First-principles data

Crystal & System & Method & Remark & E$_{vac}$(modified) − E$_{vac}$(unmodified), each relative to the potential deep in the slab [eV] \\
\hline
a rearranged form of fluorinated wurtzite ZnO(10-10), with F, after replacing 1.5 O per nm² by 2 F each & 1.34 nm² cell & r2SCAN+rVV10 & a rebuilt layer, which a real surface needn't reach & 0.19 \\
initially unpassivated InP(110) with oxygen adsorbed to an areal density of 24.5 atoms/nm² & 1.47 nm^2 surface supercell & HSE06//r2SCAN+rVV10 & a rebuilt layer, which a real surface needn't reach; r2SCAN+rVV10 missed its lab check on level shifts & 1.74 \\
(10$\bar{1}$0) surface of GaN, capped with one OH per top-layer Ga and one H per top-layer N, after uptake of 4.1 HF per nm² & 0.99 nm^2 surface supercell & rev-vdW-DF2//r2SCAN+rVV10 & a rebuilt layer, which a real surface needn't reach & -0.34 \\
initially bare Ge(100), with buckled dimers (p(2×2)), after adsorbing 1.6 S per nm² & 1.28 nm² cell & RPBE//r2SCAN+rVV10 & a rebuilt layer, which a real surface needn't reach; r2SCAN+rVV10 missed its lab check on level shifts & 0.10 \\
initially bare α-quartz SiO2(0001), closed by siloxane bridges, after replacing 3.5 O per nm² by 2 F each & 1.44 nm² cell & r2SCAN+rVV10 & a rebuilt layer, which a real surface needn't reach & 0.49 \\
rutile SnO$_2$(110), initially clean, with 14.0 adsorbed H per nm² & 1.29 nm^2 surface supercell & r2SCAN+rVV10 & a rebuilt layer, which a real surface needn't reach; electrons probably enter the slab's conduction band, so it's sensitive to the cell and method; sensitive to the slab's thickness & -2.02 \\
β-Si$_3$N$_4$(10$\bar{1}$0) with 4.5 NH$_2$ and 4.5 NH per nm², in which Br has replaced 0.8 NH$_2$ per nm² & 1.32 nm^2 surface supercell & RPBE//r2SCAN+rVV10 & - & 0.39 \\
initially bare diamond(100), with symmetric dimers (2×1), after adsorbing 7.9 HF per nm² & 1.01 nm² cell & RPBE//r2SCAN+rVV10 & r2SCAN+rVV10 missed its lab check on level shifts; r2SCAN+rVV10's magnetism here may be an artefact & -0.35 \\
Si(111) (top Si atoms each bonded to one OH) after replacing 0.9 OH/nm² with F & 1.15 nm^2 surface supercell & RPBE//r2SCAN+rVV10 & r2SCAN+rVV10 missed its lab check on level shifts & 0.20 \\
Y$_2$O$_3$(111) (bixbyite phase, fluorinated, 3.1 μ-F/nm²) + 0.5 adsorbed HF/nm² & 1.94 nm^2 surface supercell & r2SCAN+rVV10 & - & -0.31 \\
H-passivated 4H-SiC(000$\bar{1}$), one H on each outermost C, after 2.0 HF per nm² have been taken up & 0.98 nm^2 surface supercell & HSE06//r2SCAN+rVV10 & a rebuilt layer, which a real surface needn't reach; on the hexagonally stacked one of this polytype's two terraces; r2SCAN+rVV10 missed its lab check on level shifts & 1.04 \\
rearranged fluorinated (0001) surface of hexagonal La$_2$O$_3$, with F, after uptake of 1.7 HF per nm² & 1.20 nm^2 surface supercell & HSE06//r2SCAN+rVV10 & a rebuilt layer, which a real surface needn't reach & 0.08 \\
structurally rearranged OH-functionalized amorphous Al$_2$O$_3$ surface following OH-to-Br ligand exchange at 1.8 nm⁻² & 1.11 nm^2 surface supercell & RPBE//r2SCAN+rVV10 & a rebuilt layer, which a real surface needn't reach; one patch of a glass that a learned potential made & 1.41 \\
initially bare tetragonal SrTiO3(001), TiO2-ended, after replacing 9.9 O per nm² by S & 1.21 nm^2 surface supercell & r2SCAN+rVV10 & a rebuilt layer, which a real surface needn't reach & 0.90 \\